Computed values

- α-cristobalite SiO₂ (101) with silanol number αOH = 4.9 nm⁻² (single silanols), C atom (in C8H19HfN2O2; bonded to 3 H and N; one of 2 alike) of the adsorbed product of the step O-Hf(NEtMe)3* + AcOH → O-Hf(NEtMe)2(OAc)* + HNEtMe (earlier: Hf(NEtMe)4 binds at O-H and loses NEtMe as HNEtMe), areal coverage of 0.61 per square nanometer: HSE06 ΔSCF on r2SCAN+rVV10 geometries (remark: its lab check passed, but had no case like this; the product may have lower forms) C 1s binding energy (referenced to the vacuum level of the adsorbate-free surface, calibrated to one measured line) 290.58 eV